Q: What does DFT (r2SCAN) give for tetragonal Hf2AgIn3 [P4/mmm]?
A: The formation energy is -0.17 eV per atom.

Task: estimate the DFT (r2SCAN) result for MnInHfS3 [Cmcm].
Answer: formation energy -1.15 eV per atom